transition-state theory on rev-vdW-DF2//r2SCAN+rVV10 gives the reaction MoO2Cl2 → MoOCl2* + O* on (2×1)-O/W(110) with 1/2 ML of O at 3-fold sites (lateral cell area 1.13 nm², under 10 Pa of gas) (remark: this method missed its lab check on sticking probabilities; a bond of the adsorbed molecule is much longer than in the gas; a higher saddle may lie on the way; a structure isn't fully relaxed; the path was followed in a higher electronic state; the product can fall back, so it assumes a further step that takes 1 s; with estimated vibrations) a lg(r_net / s⁻¹) per site, competing pathways excluded, T = 150 °C of 1.9, a lg(r_net / s⁻¹) per site, competing pathways excluded, T = 250 °C of 1.6, a lg(r_net / s⁻¹) per site, competing pathways excluded, T = 350 °C of 1.5 and a lg(r_net / s⁻¹) per site, competing pathways excluded, T = 450 °C of 0.5.
RPBE//r2SCAN+rVV10 predicts that the reaction MoOCl4 → MoOCl3* + Cl* on bare ruthenium(10-10) (0.92 nm² periodic slab model) (remark: r2SCAN+rVV10 missed its lab check on barriers; its electronic state is in doubt; other bonds change too; r2SCAN+rVV10's magnetism here may be an artefact) has an ETS relative to the separated reactants of -3.50 eV.
transition-state theory on r2SCAN+rVV10 gives the reaction O-[C3H9Si]* + Ir(MeCp)(chd) → O-Ir(chd)* + [C3H9Si]MeCp (Ir(MeCp)(chd) = (1,3-cyclohexadiene)(methylcyclopentadienyl)iridium) at a full inhibitor layer of (dimethylamino)trimethylsilane (bound by SiMe3(NMe2) + H* → SiC3H9* + C2H7N; 2.8 per nm²) on amorphous SiO2 with 4.1 OH per nm² (1.45 nm² cell, gas at 10 Pa) (remark: not checked against measurements; from a constrained structure, not a true saddle; one patch of a glass that a learned potential made; the final products' energy is unknown; the slab has a lower form; with estimated vibrations) a lg(r_net / s⁻¹) per site, competing pathways excluded, T = 150 °C of -48.3, a lg(r_net / s⁻¹) per site, competing pathways excluded, T = 250 °C of -39.4 and a lg(r_net / s⁻¹) per site, competing pathways excluded, T = 350 °C of -33.4.
transition-state theory on rev-vdW-DF2//r2SCAN+rVV10 predicts that bis(cyclopentadienyl)nickel adsorbed on a full inhibitor layer of aniline (bound by aniline → C6H6N* + ½ H2; 4.5 per nm²) on clean TiN(100) (lateral cell area 1.78 nm², under 10 Pa of gas) (remark: not checked against measurements; its electronic state is in doubt; with estimated vibrations) has a log10(equilibrium coverage) of the molecularly adsorbed species at 250 °C, as a fraction of sites and with reactions neglected of -9.4.
transition-state theory on optB88-vdW//r2SCAN+rVV10 predicts that bis(cyclopentadienyl)dimethylhafnium adsorbed on a full inhibitor layer of aniline (bound by aniline → C6H6N* + ½ H2; 5.4 per nm²) on bare copper(111) (1.48 nm² periodic slab model) (remark: not checked against measurements; with estimated vibrations) has a log10 of the molecular desorption rate constant in s⁻¹ at 150 °C of 11.4 and a log10 of the molecular desorption rate constant in s⁻¹ at 250 °C of 12.6.
r2SCAN+rVV10 gives a full inhibitor layer of (dimethylamino)dimethyl(octyl)silane (bound by SiMe2(nOct)(NMe2) + H* → SiC10H23* + C2H7N) on amorphous HfO2 with 6.7 OH per nm² (1.19 nm² cell, 2.5 molecules per nm²) (remark: one patch of a glass that a learned potential made; sensitive to the site; this layer may not form) a slab HOMO energy vs. vacuum of -5.61 eV and a slab CBM vs. vacuum of -1.29 eV.
transition-state theory on HSE06-D3(BJ)//r2SCAN+rVV10 predicts that the reaction HfCl4 → HfCl3* + Cl* at a full inhibitor layer of aniline (bound by aniline + OH* → C6H6N* + H2O; 3.3 per nm²) on hydroxylated hexagonal La2O3(0001) (10.0 OH/nm²) (lateral cell area 1.20 nm², under 10 Pa of gas) (remark: not checked against measurements; a surface atom is drawn up, over an unknown barrier; from a constrained structure, not a true saddle; other bonds change too; the product can fall back, so it assumes a further step that takes 1 s; the slab has a lower form; the surface has many forms, and lower ones may exist; the top may be a constrained point on the way into the layer; with estimated vibrations) has a lg(r_net / s⁻¹) per site, competing pathways excluded, T = 150 °C of -1.1, a lg(r_net / s⁻¹) per site, competing pathways excluded, T = 250 °C of -1.8 and a lg(r_net / s⁻¹) per site, competing pathways excluded, T = 350 °C of -3.6.